{"formula": "Ge4NbO16Ti2Zr", "sg": "#23", "xc": "r2SCAN meta-GGA", "remark": "doubtful: it includes the strain energy of another functional's geometry", "formation energy [eV per atom]": -2.45}
{"formula": "NiSi2", "sg": "Fm-3m", "xc": "WC", "DOS within ~0.2 eV of EF [states/eV per atom]": 0.297, "avg. Fermi velocity vF [10⁵ m/s]": 6.626}
{"formula": "Bi2Te3-type indium(III) telluride", "xc": "PBE+D3(BJ)", "DOS within ~0.2 eV of EF [states/eV per atom]": 0.272}
{"formula": "GeSiW", "sg": "#65", "case": "(010)-oriented surface, d_slab = 15.9 Å", "xc": "DFT-LDA", "mean distance to the closest neighbouring atom [angstrom]": 2.572, "extent of the slab's atomic coordinates along the surface normal [angstrom]": 15.13, "minimum interatomic distance [angstrom]": 2.401}
{"formula": "PtSeTe", "sg": "#156", "case": "(11-20)-oriented surface, d_slab = 7.8 Å", "xc": "DFT (PBEsol)", "surface energy [J m-2]": 1.01}
{"formula": "LiMg2Pt", "sg": "R-3m", "case": "Au substituting for Li, under +2% of biaxial strain in the (111) plane, 1 in 8", "xc": "LAK", "remark": "doubtful: it includes the strain energy of another functional's geometry", "substitution energy E_sub [eV]": -0.14}
{"formula": "tellurium", "sg": "#65", "case": "(100)-oriented surface, d_slab = 11.3 Å", "xc": "r2SCAN meta-GGA", "remark": "doubtful: it includes the strain energy of another functional's geometry", "surface energy [J m-2]": 0.24}
{"formula": "ordered In0.5Ga0.25Al0.25P", "sg": "#8", "case": "neutral phosphorus monovacancy (site 5 of 8), 32-atom cell, μi = μi(pure element)", "xc": "DFT-LDA", "remark": "doubtful: it includes the strain energy of another functional's geometry", "ΔEf [eV]": 2.33}
{"formula": "CoIr", "sg": "#123", "xc": "DFT (PBE)", "DOS within ~0.4 eV of EF [states/eV per atom]": 1.390, "spin polarization near the Fermi level [%]": -6.88, "maximum site-projected spin moment [μ_B]": 0.942, "Drude plasma energy ħω_p averaged over directions [eV]": 7.595, "Drude plasma frequency for light polarized in the basal plane [eV]": 7.782, "c-axis Drude plasma frequency [eV]": 7.206}
{"formula": "pyrite-type palladium diantimonide", "case": "(001)-oriented surface, d_slab = 6.5 Å", "xc": "DFT (PBEsol)", "surface energy [J m-2]": 0.75}
{"formula": "α-lead fluoride", "sg": "#62", "case": "(001)-oriented surface, d_slab = 3.9 Å", "lab value": "bulk PbF2 (CaF2 type, Fm-3m): band gap 5.0 eV (approximate)", "xc": "HSE06@PBE", "computed minimum direct energy gap [eV]": 5.784}
{"formula": "wurtzite gallium arsenide", "sg": "#186", "case": "(11-20)-oriented surface, d_slab = 10.0 Å", "lab value": "GaAs (cubic, F-43m): electron affinity 4.07 eV", "xc": "PBE+D4", "electron affinity [eV]": 3.85}